With ωB97M-V/C-PCM//B3LYP-D4, we obtain for the aqueous cleavage of the Si-N bond of Si(NH2)(OH)2-NH2 (a cluster model of silicon nitride) by water (3 further explicit waters, in pure water, associative path) (remark: this method missed its lab check; ωB97M-V's Si-N barriers are far below those from measured etch rates) a ΔG‡ at 25 °C (maximum rise in G from the reactants or any prior minimum) of 62.4 kJ/mol and a log₁₀(k_TST/s⁻¹) per bond (pure H₂O, 25 °C) of 1.9.
Calculations on aqueous-phase scission of the gallium–arsenic bond in Ga(OH)2(H2O)-AsH2 (a molecular model for GaAs) by HBr (3 further explicit waters, etchant at 1 mol/L, its parts already together, a path on which the metal first binds the new group) with DLPNO-CCSD(T)/CBS//B3LYP-D4 plus ωB97M-V/SMD solvation (remark: this method missed its lab check; the metal has fewer neighbors than in many solids, so may react far more easily than its film; the metal may hold too few waters; ωB97M-V's barriers on metals are below measured ones) yield a ΔG‡ at 25 °C (maximum rise in G from the reactants or any prior minimum) of 84.8 kJ/mol and a decadic logarithm of the Eyring–Polanyi rate per bond in s⁻¹ at 25 °C with the pre-formed etchant complex at 1 mol dm⁻³ of -2.1.
Calculations on the aqueous cleavage of the Si-Si bond of SiH3-SiH3 (a cluster model of silicon) by HO2⁻ (keeping its O-O bond) (3 further explicit waters, etchant at 1 mol/L, associative path) with DLPNO-CCSD(T)/CBS//B3LYP-D4 plus ωB97M-V/SMD solvation (remark: this method missed its lab check) yield a ΔG‡ at 25 °C (maximum rise in G from the reactants or any prior minimum) of 68.2 kJ/mol and a log10 of the per-bond transition state theory rate in s⁻¹ at 25 °C in 1 M etchant of 0.8.
With DLPNO-CCSD(T)/CBS//B3LYP-D4 plus ωB97M-V/SMD solvation, we obtain for F⁻-mediated splitting of Si(NH2)3-NHBH2 (SiBN model cluster) at its Si–N bond under aqueous conditions (3 further explicit waters, etchant at 1 mol/L, associative path) (remark: this method missed its lab check; ωB97M-V's Si-N barriers are far below those from measured etch rates) a ΔG‡ at 25 °C (maximum rise in G from the reactants or any prior minimum) of 119.8 kJ/mol and a log10 of the per-bond transition state theory rate in s⁻¹ at 25 °C in 1 M etchant of -8.2.
Calculations on F⁻-mediated splitting of SiH(GeH3)(OH)-GeH3 (SiGe model cluster) at its Si–Ge bond under aqueous conditions (3 further explicit waters, etchant at 1 mol/L, associative path) with r²SCAN-D4/SMD//B3LYP-D4 (remark: this method missed its lab check; ωB97M-V's barriers for Ge and SiGe are far above those from measured etch rates) yield a ΔG‡ at 25 °C (maximum rise in G from the reactants or any prior minimum) of 36.4 kJ/mol and a log10 of the per-bond transition state theory rate in s⁻¹ at 25 °C in 1 M etchant of 6.4.
With ωB97M-V/C-PCM//B3LYP-D4, we obtain for Si–Si bond cleavage by water in the Si cluster model SiH2(OH)-SiH3 in the aqueous phase (3 further explicit waters, in pure water, an alternative to the lowest path found, associative path) (remark: this method missed its lab check) a ΔG‡ at 25 °C (maximum rise in G from the reactants or any prior minimum) of 116.5 kJ/mol.
Calculations on the aqueous cleavage of the Si-Cl bond of SiH(SiH3)2-Cl (a cluster model of silicon after a halogen's etch) by water (3 further explicit waters, in pure water, associative path) with r²SCAN-D4/SMD//B3LYP-D4 (remark: this method missed its lab check; rough, as its top isn't a saddle) yield a ΔG‡ at 25 °C (maximum rise in G from the reactants or any prior minimum) of 29.8 kJ/mol and a log₁₀(k_TST/s⁻¹) per bond (pure H₂O, 25 °C) of 7.6.
Calculations on aqueous-phase scission of the scandium–oxygen bond in Sc(OH)2(H2O)-OSc(OH)2(H2O) (a molecular model for Sc2O3) by HF (3 further explicit waters, etchant at 1 mol/L, an alternative to the lowest path found, a path on which the metal first binds the new group) with PBE0-D3(BJ)/SMD//B3LYP-D4 (remark: this method missed its lab check; the metal has fewer neighbors than in many solids, so may react far more easily than its film; the metal may hold too few waters; ωB97M-V's barriers on metals are below measured ones; forms with a further bridge, which can be much lower, were left out) yield a ΔG‡ at 25 °C (maximum rise in G from the reactants or any prior minimum) of 46.7 kJ/mol.
With LC-ωPBE-D3(BJ)/SMD//B3LYP-D4, we obtain for the aqueous cleavage of the Sn-O bond of Sn(OH)3-OSn(OH)3 (a cluster model of SnO2) by water (2 further explicit waters, in pure water, hydrolysis) (remark: this method missed its lab check; rough, as its top isn't a saddle; the metal has fewer neighbors than in many solids, so may react far more easily than its film; the metal may hold too few waters; ωB97M-V's barriers on metals are below measured ones; forms with a further bridge, which can be much lower, were left out) a ΔG‡ at 25 °C (maximum rise in G from the reactants or any prior minimum) of 40.8 kJ/mol and a log₁₀(k_TST/s⁻¹) per bond (pure H₂O, 25 °C) of 5.6.
With ωB97M-V/C-PCM//B3LYP-D4, we obtain for the breaking of the Si-N bond of the SiN_x model cluster Si(NH2)F2-NHSiH3 by the HF/H3O⁺ pair in water (3 further explicit waters, etchant at 1 mol/L, its parts already together, an alternative to the lowest path found, associative path) (remark: this method missed its lab check; ωB97M-V's Si-N barriers are far below those from measured etch rates) a ΔG‡ at 25 °C (maximum rise in G from the reactants or any prior minimum) of 62.5 kJ/mol.
With LC-ωPBE-D3(BJ)/SMD//B3LYP-D4, we obtain for the aqueous cleavage of the Si-O bond of Si(OH)3-OSiH3 (a cluster model of SiO2) by water (helped by ethylenediamine) (3 further explicit waters, etchant at 1 mol/L, associative path) (remark: this method missed its lab check) a ΔG‡ at 25 °C (maximum rise in G from the reactants or any prior minimum) of 52.2 kJ/mol and a log10 of the per-bond transition state theory rate in s⁻¹ at 25 °C in 1 M etchant of 3.6.
With ωB97M-V/SMD//B3LYP-D4, we obtain for the aqueous cleavage of the Si-O bond of Si(CH3)2F-OSiH3 (a cluster model of a low-k organosilicate) by acid hydrolysis with H3O⁺ (3 further explicit waters, etchant at 1 mol/L, associative path) (remark: this method missed its lab check; probably too high, as the hydronium must stay beside the bond) a ΔG‡ at 25 °C (maximum rise in G from the reactants or any prior minimum) of 96.8 kJ/mol, a log10 of the per-bond transition state theory rate in s⁻¹ at 25 °C in 1 M etchant of -4.2 and a common logarithm of the per-bond second-order rate constant k_2 in L mol⁻¹ s⁻¹ (Eyring theory, 25 °C, infinite dilution) of -4.2.